With DFT (r2SCAN), we obtain for V2Ag6O7 (R-3) a volume per atom of 15 Å³/atom.
With DFT (PBE), we obtain for NaKTe (Pnma) a formation energy per atom of -1.0 eV/atom.